Computed values

compound & symmetry & system & method & remark & result \\
\hline
rhombohedral MgCd₄Te₅ & R3m & F_Te, crystallographic site 3a located at 0, 0, 0.35 & DFT-HSE06 & - & (-/+) thermodynamic transition level above the valence band edge 1.50 eV; (-/+) thermodynamic transition level below the conduction band edge 0.28 eV \\
tetragonal SrCaMg₂F₈ & I-4 & V_F & DD-RSH-CAM & From another starting structure this defect rearranged the whole cell, so a lower form exists, its energies are upper limits, and its levels may be wrong & (0/+) thermodynamic transition level above the valence band edge 10.76 eV; (0/+) thermodynamic transition level below the conduction band edge 2.71 eV; (-/0) thermodynamic transition level above the valence band edge 10.80 eV; (-/0) thermodynamic transition level below the conduction band edge 2.68 eV \\
HfZrO4 & Pc & Si on Hf's site next to a vacancy of O, an ordered alloy & PBE0 & - & (0/2+) thermodynamic transition level above the valence band edge 4.52 eV; (-/0) thermodynamic transition level above the valence band edge 5.15 eV; (2-/-) thermodynamic transition level above the valence band edge 5.20 eV \\
orthorhombic HfO₂ & Pca2₁ & (Hᵢ–Ta_Hf) defect complex & DFT-r2SCAN & - & (0/2+) thermodynamic transition level above the valence band edge 2.95 eV; (-/0) thermodynamic transition level above the valence band edge 4.07 eV; (2-/-) thermodynamic transition level above the valence band edge 4.28 eV; (3-/2-) thermodynamic transition level above the valence band edge 4.44 eV \\
YAlF6 & Fm-3m & Al on Y's site & r2SCAN with HSE06 band edges & further charges may be stable & (0/+) thermodynamic transition level above the valence band edge 2.76 eV; (0/+) thermodynamic transition level below the conduction band edge 6.80 eV \\
Ge3SiO8 & P3221 & interstitial O & DFT-HSE06 & - & (2-/-) thermodynamic transition level above the valence band edge 4.29 eV; (2-/-) thermodynamic transition level below the conduction band edge 1.65 eV \\
monoclinic Ca₆Bi₂AsP & P2₁/c & V_P & DD-RSH-CAM & - & (+/2+) thermodynamic transition level above the valence band edge 0.56 eV; (+/2+) thermodynamic transition level below the conduction band edge 0.93 eV; (0/+) thermodynamic transition level above the valence band edge 1.49 eV; (0/+) thermodynamic transition level below the conduction band edge 0.00 eV \\
β-Ga₂O₃ & C2/m & (S_O–Ge_Ga) defect complex & PBE0 & Ge_Ga–S_O(+5) may not be converged; the host may rearrange around Ge_Ga–S_O(+5) & (3+/5+) thermodynamic transition level above the valence band edge 1.24 eV \\